Calculated properties

1. bare Pd(111), surface Pd atom (bonded to 9 Pd, and to Cl of the adsorbate; 0.1 Å above the adsorbate-free surface's top heavy atom; one of 3 alike) beside intact adsorbed HfCl4, coverage 0.95 per nm²: r2SCAN on r2SCAN+rVV10 geometries Bader charge of Pd (ground state) 0.09 e, Bader charge of Pd (with the core hole, counting its charge) 0.25 e
2. amorphous phase of In-Ga-Zn-O with 1:3:6 cation stoichiometry, O atom (neighbours Zn at 1.90 Å (which has 4 O), Zn at 1.92 Å (4 O), Zn at 1.96 Å (4 O), Zn at 2.34 Å (4 O); 2.35 Å from the defect) at an O vacancy (charge 0; the missing O was bonded to 1 Ga and 3 Zn; nearest metals Zn at 1.5 Å, Ga at 1.6 Å, Zn at 2.0 Å, Zn at 2.7 Å and Zn at 3.5 Å), convolved with a 1 eV broadening function, energies calibrated on the observed peak of ZnO: r2SCAN with a full core hole (remark: such values missed their lab check; a learned potential made the glass) onset of the O K-edge absorption (where the cross-section reaches 0.25 Mb) 531.54 eV, centroid of the O K-edge absorption (over 528 to 548 eV) 538.57 eV, peak energy of the O K-edge absorption (1st of 3 peaks) 533.5 eV, peak energy of the O K-edge absorption (2nd of 3 peaks) 536.9 eV, peak energy of the O K-edge absorption (3rd of 3 peaks) 545.1 eV
3. normal Si–N bond at the polar-face nitrided SiO$_2$/4H-SiC interfaces, 0.3 Å into the amorphous SiO2 from interface 1, the Si face, (0001), of 4H-SiC against nitrided SiO2, total charge 0, reaction: among the atoms of Si-N + HCl, a step that breaks Si-C and Cl-H and forms Si-Cl, Si-C and N-H: RPBE (remark: one path at one site in one model; the reactants have a lower arrangement; not checked against measurements) reaction energy (final less initial state) -1.57 eV
4. aminated m-HfO$_2$(001) with 3.8 bridging NH$_2$/nm² and 3.8 bridging OH/nm², O atom (in ClMoO2; bonded to Mo) of the adsorbed product of the step N-H* + MoO2Cl2 → N-MoO2Cl* + HCl, adsorption density 0.95 nm⁻²: HSE06 ΔSCF on r2SCAN+rVV10 geometries (remark: its lab check passed, but had no case like this; the surface is metastable, as it has a lower form; the product may have lower forms) core-level O 1s binding-energy shift (relative to the substrate's own line) 0.76 eV
5. a free-standing (0001) film of 6 cation layers cut from hexagonal (P-3m1) La2O3, indexed on a 3.9 × 3.9 × 6.1 Å cell, 2×2 cell, bare, doped with 1 Sc for La per 53 Å² cell, dopants in the second cation layer: r2SCAN+rVV10 (remark: not checked against measurements) solution energy (taking up bixbyite Sc2O3 and giving off hexagonal La2O3) 0.910 eV per Sc, change on doping in the vacuum-level step (face near the dopants minus far face) 0.14 eV
6. CH$_3$CH$_2$OH* → CH$_3$CHOH* + H* step on the (0001) facet of Ru precovered with 1.3 COD per nm², 1.59 nm² cell, cod: 1,5-cyclooctadiene: r2SCAN+rVV10//rev-vdW-DF2 (remark: not checked against measurements) reaction energy (each species adsorbed separately) -0.25 eV
7. adlayer of TiCp on Si/Ti-terminated C54-TiSi2(131) (axes a < b < c), surface cell area 1.84 nm²: rev-vdW-DF2 work function (0.5 per nm²) 4.14 eV, mean Bader charge per adsorbate (0.5 per nm²) 0.60 e, work function (1.1 per nm²) 3.94 eV, mean Bader charge per adsorbate (1.1 per nm²) 0.55 e, work function (1.6 per nm²) 3.79 eV, mean Bader charge per adsorbate (1.6 per nm²) 0.51 e
8. anatase TiO2 (I41/amd), Cu on Ti's site, net spin 2 μB at charge -1 and 1 μB at charge -2: HSE06 + one-dimensional multiphonon theory (remark: the carrier changes its orbital on the way; the host also self-traps holes; other routes probably dominate; such values missed their lab check badly, and real capture can be far faster) direct multiphonon capture cross-section at 300 K (hole capture at charge -2) 3.6e-19 cm², direct multiphonon capture cross-section at 150 K (hole capture at charge -2) 3.5e-19 cm², direct multiphonon capture cross-section at 450 K (hole capture at charge -2) 4.2e-19 cm², direct multiphonon capture coefficient at 300 K (hole capture at charge -2) 3.5e-12 cm³/s, activation energy of the capture cross-section near 300 K (hole capture at charge -2) 0.01 eV
9. amorphous phase of In-Ga-Zn-O with 2:3:1 cation stoichiometry, O atom (neighbours Ga at 1.88 Å (which has 4 O), Ga at 1.88 Å (4 O), Ga at 1.89 Å (5 O)), sample 3, generated by quenching, no defect introduced: LAK ΔSCF on r2SCAN geometries (remark: not checked against measurements; a learned potential made the glass) core-level O 1s binding-energy shift (relative to its element's mean in the defect-free film) 0.66 eV
10. aluminum nitride, substitutional Fe on the Al site, total magnetization (μB): 5 for q = 0, 4 for q = -1: HSE06 mass-weighted displacement ΔQ between the charge states (0/-1) 0.79 amu^½ Å, largest displacement of an atom between the charge states (0/-1) 0.10 Å
11. bare Rh(111) surface, ordered monolayer of the thiol C12H10S (R-SH → RS* + ½ H2, R = biphenyl-4-yl), grafting density 4.02 molecules/nm², 2 per simulation cell: r2SCAN+rVV10 on rev-vdW-DF2 geometries (remark: not checked against measurements) reaction energy per molecule (from the uncoated surface and the gas, negative if favourable) -2.81 eV, work function of the uncoated surface 5.24 eV
12. In-Zn-O in the amorphous phase (In:Zn at. ratio 2:1), In atom (with a share of the trapped electrons; neighbours O at 2.14, 2.16, 2.21 and 2.62 Å; nearest metal Zn at 2.65 Å; 3.39 Å from the defect) at interstitial H (charge -1; as a hydroxyl; nearest metals Zn at 2.4 Å, Zn at 2.6 Å, In at 2.7 Å, In at 2.8 Å and In at 2.8 Å): r²SCAN (remark: such values missed their lab check, which had only other elements; a learned potential made the glass; it may ionize in a larger cell; metals trap two of the electrons, and in HSE06 such forms are almost never as stable as charge +1) quadrupole coupling C_Q of ¹¹⁵In -320 MHz, field-gradient asymmetry η 0.69
13. hydroxylated monoclinic ZrO$_2$(-111) surface (4.5 bridging OH/nm²), surface Zr atom (bonded to 6 O, and to N of the adsorbate; 1.5 Å below the adsorbate-free surface's top heavy atom) beside the adsorbed product of the step O-Zr(C5H5)(NMe2)2* + O3 → O-Zr(C5H5)(NMe2)(NMeCH2-OOOH)* (earlier: ZrCp(NMe2)3 binds at O-H and loses NMe2 as HNMe2), adsorption density 0.75 nm⁻²: r2SCAN ΔSCF on r2SCAN+rVV10 geometries (remark: its lab check passed, but had no case like this; the product may have lower forms; less sure for a transition metal in a compound) core-level Zr 3d5/2 binding-energy shift (relative to the substrate's own line) -0.24 eV, initial-state part of the Zr 3d5/2 shift (relative to the substrate's own line) -0.23 eV, final-state (screening) part of the Zr 3d5/2 shift (relative to the substrate's own line) -0.01 eV
14. non-crystalline Ir$_{45}$Ta$_{30}$N$_{25}$, generated by the melt-quench method, ionic motion neglected: LDA + Kubo-Greenwood on PBEsol geometries (remark: the same calculation in r2SCAN missed its lab check on glasses; a learned potential made the glass) residual resistivity 228 μΩ cm
15. the reaction AlH3(N(CH3)3)* → AlH2(N(CH3)3)* + H* on Al-terminated RuAl(100) precovered with 2.5 Me-amd per nm², 1.61 nm² cell, Me-amd: N,N'-dimethylacetamidinate: harmonic transition-state theory on optB88-vdW//rev-vdW-DF2 (remark: the same calculation in rev-vdW-DF2 missed its lab check on clean surfaces' barriers; any barrier to entering the layer is left out; may be too fast, as any rise to the separated fragments isn't counted) log10 of the reaction probability per collision from the gas (300 °C, if the layer doesn't block it) 0.0
16. self-trapped holes (a peroxide at charge +2) in amorphous Ga-Zn oxide (Ga:Zn = 5:1): HSE06 (relaxed in HSE06) (remark: a learned potential made the glass; not checked against measurements, and a related check on crystals missed) standard deviation over sites at the top of the valence band of the effective correlation energy U 0.52 eV